Simulation summary

LAK on r2SCAN geometries run on amorphous In-Ga-Zn-O (In:Ga:Zn = 1:4:1), O atom (bonded to 3 Ga; 3.25 Å from the defect) at interstitial H (charge +1; as a hydroxyl; nearest metals Ga at 2.5 Å, Ga at 2.6 Å, Ga at 2.6 Å, Ga at 3.1 Å and Ga at 3.2 Å) (remark: such values missed their lab check; a learned potential made the glass) finished: ¹⁷O QCC (C_Q) = 5.94 MHz
r2SCAN run on added Mn atom in a-Si2N2O, charge 0, mean over cells' lowest sites (remark: a learned potential made the glass; the guest binds to a flaw of the glass in some cells) finished: total magnetic moment = 4.3 μ_B
HSE06 run on an adatom of Sb on free-standing monolayer 1T-ZrS2 (remark: such sites, shapes and spins missed their lab check) finished: height of the Sb atom above the outermost atomic plane (q = +1) = 1.65 Å, QB(Sb) at q = +1 = 0.74 e, net magnetic moment from spin at q = 0 = 1 μ_B, nearest-neighbor distance of the Sb atom (to S) in the 0 charge state = 2.43 Å, height of the Sb atom above the outermost atomic plane (q = 0) = 1.86 Å, QB(Sb) at q = 0 = 0.37 e
LAK on r2SCAN geometries run on amorphous In-Ga-Zn-O (In:Ga:Zn = 1:3:2), O atom (bonded to 1 In, 1 Ga and 2 Zn; 3.27 Å from the defect) at an O vacancy holding two H (charge 0; as two H on metals; the missing O was bonded to 1 Ga and 3 Zn; nearest metals Zn at 1.7 Å, Zn at 2.0 Å, Ga at 2.3 Å, Zn at 2.9 Å and Ga at 3.2 Å) (remark: such values missed their lab check; a learned potential made the glass) finished: ¹⁷O QCC (C_Q) = 3.04 MHz